First-principles data

[DFT (r2SCAN)] tetragonal ZnGa3 in P4/mmm, +1.5% uniaxial strain along [110]: mean transverse normal strain = -0.436 %
[DFT (r2SCAN)] trigonal Pb3Sn3S4Se2 in P3m1, -2% uniaxial strain along [11-20] (remark: doubtful: the cells may differ in a second way, such as a distortion that only some of them made, so their differences needn't come from the stated change): mean transverse normal strain = 1.165 %
[DFT (r2SCAN)] tetragonal YPd6Sb in P4/mmm, -1.2% uniaxial strain along [001]: mean transverse normal strain = 0.467 %
[DFT (PBEsol)] rhombohedral Sc2Ru3Co in R-3m, +2% uniaxial strain along [0001]: mean transverse normal strain = -0.519 %
[DFT (r2SCAN)] Hf2PdNi3Al2 in P3m1, -1% uniaxial strain along [11-20]: mean transverse normal strain = 0.335 %
[DFT (r2SCAN)] Ca2Rh3Zn in R-3m, -1% uniaxial strain along [0001]: mean transverse normal strain = 0.256 %
[DFT (PBEsol)] tetragonal VPd5Te in P4/mmm, -0.75% uniaxial strain along [001]: mean transverse normal strain = 0.303 %
[DFT (r2SCAN)] tetragonal Cu2ZnGaTe4 in I-4, +1% uniaxial strain along [100]: mean transverse normal strain = -0.304 %
[DFT (r2SCAN)] tetragonal La2PdPtGe2N2 in P-4m2, +1.6% uniaxial strain along [110]: mean transverse normal strain = -0.495 %
[DFT (r2SCAN)] rhombohedral Co3Al2 in R-3m, +1.6% uniaxial strain along [0001]: mean transverse normal strain = -0.151 %
[DFT (r2SCAN)] MnGa2Al6 in P-62m, +2% uniaxial strain along [0001]: mean transverse normal strain = -0.377 %
[hybrid DFT (HSE06)] wurtzite magnesium telluride in P6_3mc, -4.5% uniaxial strain along [11-20]: mean transverse normal strain = 1.405 %
[DFT (r2SCAN)] tetragonal ditantalum silicide (Ta2Si) in I4/mcm, +2.4% uniaxial strain along [110]: mean transverse normal strain = -0.600 %
[hybrid DFT (HSE06)] trigonal silicon carbide (SiC) in P3m1, +2% uniaxial strain along [1-100]: mean transverse normal strain = -0.271 %
[DFT (r2SCAN)] tetragonal Ru4Pd4Ni in I4/mmm, +1% uniaxial strain along [001]: mean transverse normal strain = -0.349 %
[DFT (r2SCAN)] tetragonal TiIr, -1.6% uniaxial strain along [110]: mean transverse normal strain = 0.613 %
[DFT (r2SCAN)] rhombohedral In4BNP4 in R3m, -2.4% uniaxial strain along [0001]: mean transverse normal strain = 0.698 %
[hybrid DFT (HSE06)] tetragonal copper zinc tin sulfide (Cu2ZnSnS4) in I-42m, +2.25% uniaxial strain along [110]: mean transverse normal strain = -0.643 %
[DFT (r2SCAN)] MAX-phase Ti2AlN, +0.8% uniaxial strain along [0001]: mean transverse normal strain = -0.182 %
[DFT (PBEsol)] trigonal Cd4S2SeTe in P3m1, -2% uniaxial strain along [0001]: mean transverse normal strain = 0.674 %
[hybrid DFT (HSE06)] rhombohedral AuVF6 in R-3, +1% uniaxial strain along [0001]: mean transverse normal strain = -0.147 %
[DFT (r2SCAN)] trigonal Hf9Ta2NbO3 in P-3m1, -0.75% uniaxial strain along [0001]: mean transverse normal strain = 0.164 %
[DFT (PBEsol)] tetragonal HfFeNi6 in P4/mmm, +1% uniaxial strain along [001]: mean transverse normal strain = -0.365 %